Calculated properties

With ωB97X-D3(BJ), we obtain for the gas-phase protolysis MoO2Cl2 + HBr → MoO2BrCl + HCl an internuclear separation of the reacting Mo–Cl bond in the first reactant of 2.24 angstrom, a Mayer bond order of the reacting Mo-Cl bond in the first reactant of 1.00, an atomic charge of Mo in the first reactant from Hirshfeld population analysis of 0.89 e, an internuclear distance of the reacting H–Br bond in the second reactant of 1.42 angstrom and a MBO of the reacting H–Br bond in reactant 2 of 0.99.